Computed values

crystal	space group	system	theory	remark	result
reaction Ni(CH2CHCH2)Cp(g) + 6 SiH2Cl2(g) → NiSi2(s) + CpH(g) + 4 SiHCl3(g) + CH3CHCH2(g) + 3 H2(g)	-	-	optB88-vdW//rev-vdW-DF2	this method missed its lab check, putting depositions too far uphill	reaction energy (electronic) -2.25 eV; reaction free energy ΔG(T = 200 °C, p_i = 1 bar for each gas) -3.12 eV; reaction free energy ΔG(T = 300 °C, p_i = 1 bar for each gas) -3.30 eV; reaction free energy ΔG(T = 400 °C, p_i = 1 bar for each gas) -3.48 eV
chromium-doped ZrO₂, monoclinic P21/c polymorph, 18.8% cation-site substitution, 4.69% of O sites vacant as compensation	-	no applied stress, one SQS realization with cell contents Zr₂₆Cr₆O₆₁	r²SCAN+rVV10	-	cell angle beta 98.6 degrees; volume per cation 34.18 Å^3; M_tot per cell (spin only, FM start) 18 Bohr magnetons
cation-deficient rocksalt AlN with 18.8% Hf and 6.25% compensating vacancies on the cation sublattice	-	no applied stress, one SQS realization with cell contents Al₃₆Hf₉N₄₈	r²SCAN+rVV10	not checked against measurements	lattice constant a 4.173 Å
wurtzite GaN with Sc on 33.3% of the cation sites	-	stress-free, one quasi-random Ga32Sc16N48 cell, uniform polarization reversal through the layered hexagonal structure	r²SCAN+rVV10	this method missed its lab check; real films switch at far lower fields	theoretical intrinsic coercivity from the steepest slope of the polarization-reversal path, forward 19.5 MV/cm; intrinsic coercive field for backward switching, from the steepest slope of the energy path 19.4 MV/cm
cubic zinc-blende Al₀.₇₅Sc₀.₂₅N with 8.33% of the cations substituted by La	-	no applied stress, one SQS realization with cell contents Al₃₂Sc₁₂La₄N₄₈	r²SCAN+rVV10	-	mean atomic charge of Al from Bader analysis 2.48 e; mean atomic charge of Sc from Bader analysis 1.86 e; mean atomic charge of La from Bader analysis 1.78 e; mean atomic charge of N from Bader analysis -2.27 e
bixbyite indium(III) oxide	No. 206	N atom occupying an O lattice site, charge 0, 1 unpaired e⁻, defect conc. 1E20/cm³	PBEsol (partly with r²SCAN force constants) + T-matrix and Boltzmann transport	the same calculation in r2SCAN missed its lab check; leaves out scattering by the defect's spin or reorientation	phonon thermal conductivity k_ph at 300 K for a Casimir length of 20 nm 3.49 W/m·K; phonon thermal conductivity k_ph at 300 K for a Casimir length of 100 nm 5.72 W/m·K; phonon thermal conductivity k_ph at 300 K for a Casimir length of 1000 nm 9.47 W/m·K
the reaction cyclo[CCHCHCHCHCH]* → CHCHCHCHCHC* on Si-terminated tetragonal MoSi2(112)	-	-	harmonic transition-state theory on r²SCAN+rVV10//rev-vdW-DF2	the same calculation in rev-vdW-DF2 missed its lab check on barriers; the surface itself rearranges; a much lower path may exist	log10 of the rate constant of the forward reaction in s⁻¹ at 200 °C -12.2; log10 of the rate constant of the forward reaction in s⁻¹ at 300 °C -7.9; log10 of the rate constant of the forward reaction in s⁻¹ at 400 °C -4.9; log10 of the reverse rate constant in s⁻¹ at 300 °C -1.4
TiP2	Pnma	r2SCAN structure, axes b < a < c	LAK	-	ballistic conductance per unit area across the (111) plane 0.200 ×10¹⁵ S/m²
gas-phase reaction e + AgCl(N₂) → Ag(N₂) + Cl⁺ + 2e	-	-	ωB97M-V//ωB97X-D3(BJ)	not checked against measurements; a ligand is only loosely held, with no true bond	thermochemical reaction threshold ΔE(0 K) 16.76 eV
amorphous TiO₂ with 4.1×10¹⁴ OH/cm²	-	reaction [C5H7O2]* + MoO2Cl2 → Cl* + [C5H7O2]MoO2Cl* at a full inhibitor layer of acetylacetone (enol) (bound by Hacac + OH* → C5H7O2* + H2O; 2.0 per nm²), less one molecule per cell,, cell footprint 1.46 nm², gas pressure set to 10 Pa	transition-state theory on optB88-vdW//r²SCAN+rVV10	not checked against measurements; one patch of a glass that a learned potential made; the product can fall back, so it assumes a further step that takes 1 s; with estimated vibrations	common logarithm of the net per-site reaction rate in s⁻¹ at 250 °C, competition from other reactions ignored -5.0; common logarithm of the net per-site reaction rate in s⁻¹ at 400 °C, competition from other reactions ignored -6.8; common logarithm of the net per-site reaction rate in s⁻¹ at 550 °C, competition from other reactions ignored -8.0
self-trapped holes (a peroxide at charge +2) in amorphous Ga-Zn oxide (Ga:Zn = 1:5)	-	on atoms within a few Å of an O site at the top of the valence band, originally bonded to Zn at 1.89 Å, Zn at 1.90 Å, Zn at 1.92 Å, Fermi level at the conduction band minimum, against the perfect film	DFT-r2SCAN	a learned potential made the glass; not checked against measurements, and a related check on crystals missed; one site in one model; the holes would rather be in the valence band	ΔE_f (charge +2) 3.29 eV
amorphous InGaZnO₄	-	O atom (of a hydroxyl; neighbours Ga at 1.89 Å (which has 5 O), In at 2.08 Å (5 O); H at 1.013 Å; 1.01 Å from the defect) at interstitial H (charge +1; as a hydroxyl; nearest metals Ga at 2.5 Å, In at 2.6 Å, In at 2.7 Å, In at 2.9 Å and Ga at 2.9 Å)	r²SCAN with a full core hole	such values missed their lab check; a learned potential made the glass; includes a lasting rearrangement of the glass	defect-induced shift of the same atom's O K-edge onset 1.45 eV; O K-edge XANES centroid shift (same atom, with defect minus without) 1.23 eV